Computed values

GaInP$_2$ (P3m1, #156) | r2SCAN meta-GGA | calculated minimum direct band gap: 1.026 eV; vs experiment: Ga0.5In0.5P (alloy, F-43m): band gap = 1.92 eV (298 K, totally disordered alloy, near 1:1 Ga:In)
Al$_3$Y$_2$N$_5$ (R$\bar{3}$m, #166) | PET-OMat-S+D3(BJ) (machine-learned potential) | ΔE$_f$: -1.39 eV per atom
SnSiO$_4$ (P2, #3), +1% equibiaxial strain in (001) | DFT (PBE) | a-axis length: 5.912 angstrom | b-axis length: 5.195 angstrom | c lattice constant: 9.436 angstrom | density ρ: 3.625 g/cm^3 | average nearest-neighbor distance ⟨d$_{NN}$⟩: 1.724 angstrom | d$_{min}$(Si–first shell): 1.623 angstrom
InAu$_2$Ag (F$\bar{4}$3m, #216) | r2SCAN meta-GGA | calculated electronic band gap: 0.00 eV